Computed values

Crystal & Symmetry & Case & Functional & Remark & Result & experiment \\
\hline
diamond cubic Si & Fd-3m & - & mBJ & - & calculated widest band gap in the vicinity of the Fermi level 1.269 eV; calculated HOMO-LUMO energy gap ΔEHL 1.269 eV & band gap = 1.1 eV (bulk) \\
HfV2MgO6 & R3 & Zr-for-Hf substitution (Zr_{Hf}), 1 of 4 replaced & PBE0-1/3 & doubtful & calculated widest band gap in the vicinity of the Fermi level 4.361 eV & - \\
V2O5 & Cc & neutral O vacancy (site 5 of 5), 28-atom cell & PBEsol+U & doubtful & calculated widest band gap in the vicinity of the Fermi level 0.979 eV & undoped V2O5 (Pmmn): band gap = 2.3 eV \\
Hg4S2SeTe & I-42m & neutral missing Te atom (VTe), calculated in a cell of 32 atoms & GW (G0W0@r2SCAN) & doubtful & calculated widest band gap in the vicinity of the Fermi level 0.437 eV; calculated HOMO-LUMO energy gap ΔEHL 0.437 eV & - \\